With transition-state theory on r²SCAN+rVV10, we obtain for the reaction P-O + H2O → P-OH + H-O of one molecule with one P-O bond in borophosphosilicate glass with a 3:2:14 molar ratio of boron to phosphorus to silicon (model composition Si₂₈B₆P₄O₇₅) (at one 1.57 Å bond between the attacked P (bonded to 4 O) and the leaving O (bonded to 1 P and 1 Si, bond angle 128°), selected for its low transition state) (remark: not checked against measurements; the glass is a bond-switching model; the highest of 2 saddles; the H passes by way of another atom; a higher saddle may lie on the way; no tunnelling or back reaction) a lg A at 900 °C (prefactor A in s⁻¹, incl. ZPVE contribution) of 12.0.
Calculations on the reaction Ta-O + H2 → Ta-H + H-O of one molecule with one Ta-O bond in Ta₂O₅ (amorphous) (for cleavage of one 1.92 Å bond selected for a low transition-state energy, where the attacked Ta has 5 O neighbors and the departing O has 2 Ta neighbors, with an Ta–O–Ta angle of 132°) with transition-state theory on r²SCAN+rVV10 (remark: not checked against measurements; a learned potential made the glass; reducing the cations instead may be far more favourable; the attacked bond doesn't fully break; no tunnelling or back reaction) yield a lg A at 25 °C (prefactor A in s⁻¹, incl. ZPVE contribution) of 13.1, a lg A at 400 °C (prefactor A in s⁻¹, incl. ZPVE contribution) of 12.7 and a lg A at 900 °C (prefactor A in s⁻¹, incl. ZPVE contribution) of 12.5.